Computed values

substitutional Be on the Ta site in amorphous Ni50Ta50, mean over sites by PBEsol on r2SCAN geometries (remark: not checked against measurements; a learned potential made the glass; only 2 sites gave a value; sites were chosen for an easy hop of the host's atom) → migration energy for exchange with a neighbouring Ta vacancy 0.38 eV